AgZnPO4 (silver zinc phosphate) [I-4], -0.8% biaxial strain parallel to (001)
functional: revM06
computed band gap Eg: 5.8 eV

HfPdAgSi2 [I-4m2], same cell size and shape as HfPdCuSi2
functional: r²SCAN
resistivity ρ at 300 K: 18 micro-ohm cm